Calculated properties

| Formula | Method | Remark | Result |
|---|---|---|---|
| hexagonal In2Se3(10-10)/cubic Ge(110) stack | r2SCAN+rVV10 | - | work of separation 1.29 J/m²; shortest distance across 2.42 Å; interface dipole 0.127 eV |
| anti-ThCr2Si2-type Gd2BiO2(001)/B3 AlSb(100) stack | r2SCAN+rVV10 | this method failed a lab check: work of separation | work of separation 1.90 J/m² |
| hexagonal Tb(0001)/orthorhombic Zn2SnO4(011) [spinel (111)] stack, lattice match 2 | r2SCAN+rVV10 | this method failed a lab check: work of separation | work of separation 5.90 J/m² |
| Pmmn Ag3Sn(100) on Fm-3m BaF2(111) | r2SCAN+rVV10 | this method failed a lab check: work of separation | work of separation 0.398 J/m² |
| orthorhombic Te2SO7(010)/orthorhombic OsAs2(101) stack | r2SCAN+rVV10 | - | work of separation 0.254 J/m²; shortest distance across 2.20 Å; interface dipole -0.231 eV |
| fcc Cu(110)/hexagonal SrIn2P2(0001) stack | r2SCAN+rVV10 | this method failed a lab check: work of separation | work of separation 2.42 J/m² |
| orthorhombic CuSe2(010)/tetragonal Cu2ZnGeSe4(103) stack | r2SCAN+rVV10 | this method failed a lab check: work of separation | work of separation 0.486 J/m² |
| hexagonal Mg(0001)/cubic LaMg(111) stack | r2SCAN+rVV10 | - | work of separation 1.37 J/m²; shortest distance across 3.06 Å; contact potential 1.36 eV |
| 4H SiC(10-10)/tetragonal ZnF2(110) stack | r2SCAN+rVV10 | - | work of separation 2.57 J/m²; shortest distance across 1.62 Å; interface dipole -0.738 eV |
| orthorhombic SrZrO3(001)/orthorhombic LaLuO3(100) stack | r2SCAN+rVV10 | - | work of separation 2.87 J/m²; shortest distance across 2.10 Å; interface dipole 0.0951 eV |
| R-3 La4Ti3O12(0001) on P63/mmc MoTe2(0001) | r2SCAN+rVV10 | - | work of separation 0.416 J/m²; shortest distance across 3.42 Å; interface dipole -0.300 eV |
| orthorhombic ZrPtGe(001)/hexagonal Ti(0001) stack | r2SCAN+rVV10 | - | work of separation 4.44 J/m²; shortest distance across 2.47 Å; contact potential -0.195 eV |
| α-Ti3SiC2(0001)/orthorhombic BaCO3(100) stack | r2SCAN+rVV10 | this method failed a lab check: work of separation | work of separation 1.57 J/m² |
| rhombohedral NaLuS2(10-14)/trigonal Si3N4(10-10) stack | r2SCAN+rVV10 | - | work of separation 1.40 J/m²; shortest distance across 2.12 Å; interface dipole -0.167 eV |
| P63mc ZnO(10-10) on Fm-3m Cs2GeF6(111) | r2SCAN+rVV10 | - | work of separation 0.581 J/m²; shortest distance across 2.35 Å; interface dipole 2.04 eV |
| rhombohedral CuRhO2(01-12)/B1 MgO(100) stack | r2SCAN+rVV10 | - | work of separation 1.93 J/m²; shortest distance across 1.97 Å; interface dipole 1.48 eV |
| monoclinic Te2O5(001)/trigonal La2O3(0001) stack | r2SCAN+rVV10 | - | work of separation 0.890 J/m²; shortest distance across 1.95 Å; interface dipole 0.869 eV |
| δ-TaNi3(001)/tetragonal ThOTe(001) stack | r2SCAN+rVV10 | this method failed a lab check: work of separation | work of separation 1.44 J/m² |
| Pbam Y4C5(100) on I4/mmm MoSi2(101), fit 3 | r2SCAN+rVV10 | - | work of separation 2.12 J/m²; shortest distance across 1.97 Å; contact potential -1.63 eV |
| cubic Cs2PbCl6(100)/kesterite-type Cu2ZnSnS4(001) stack | r2SCAN+rVV10 | - | work of separation 0.602 J/m²; shortest distance across 2.21 Å; interface dipole 0.315 eV |
| B3 AlSb(110)/rhombohedral Ga7Te10(01-12) stack | r2SCAN+rVV10 | - | work of separation 0.577 J/m²; shortest distance across 2.50 Å; interface dipole -0.402 eV |
| body-centered cubic Ta(110)/orthorhombic PbO(100) stack | r2SCAN+rVV10 | this method failed a lab check: work of separation | work of separation 0.909 J/m² |
| marcasite-type OsSb2(110)/rhombohedral LaAlO3(10-14) stack | r2SCAN+rVV10 | - | work of separation 0.640 J/m²; shortest distance across 2.14 Å; interface dipole 0.391 eV |
| trigonal ZrTe2(0001)/trigonal CaZn2P2(0001) stack | r2SCAN+rVV10 | this method failed a lab check: work of separation | work of separation 0.594 J/m² |
| P6/mmm TaB2(0001) on Pc Ag2ZnSiS4(010), fit 2 | r2SCAN+rVV10 | this method failed a lab check: work of separation | work of separation 2.34 J/m² |
| P63/mmc Dy(0001) on P6/mmm MgB2(0001), fit 3 | r2SCAN+rVV10 | - | work of separation 4.82 J/m²; shortest distance across 2.49 Å |
| hexagonal Li3P(10-10)/hexagonal MoSe2(0001) stack | r2SCAN+rVV10 | - | work of separation 0.322 J/m²; shortest distance across 2.64 Å; interface dipole -1.10 eV |
| hexagonal BN(0001)/rhombohedral ZnPdF6(0001) stack | r2SCAN+rVV10 | - | work of separation 0.455 J/m²; shortest distance across 2.70 Å; interface dipole -2.17 eV |
| Cmcm Pd3S(110) on Pnnm OsSb2(010), fit 4 | r2SCAN+rVV10 | this method failed a lab check: work of separation | work of separation 2.35 J/m² |
| cubic ZrIr3(111)/hexagonal Hf3Al3C5(0001) stack | r2SCAN+rVV10 | - | work of separation 4.17 J/m²; shortest distance across 2.48 Å; contact potential 1.42 eV |
| rhombohedral KNdS2(10-14)/cubic InP(110) stack | r2SCAN+rVV10 | - | work of separation 0.606 J/m²; shortest distance across 2.65 Å; interface dipole -1.34 eV |
| R-3m NaErS2(0001) on Pna21 MgGeN2(100) | r2SCAN+rVV10 | - | work of separation 0.581 J/m²; shortest distance across 2.43 Å; interface dipole -1.48 eV |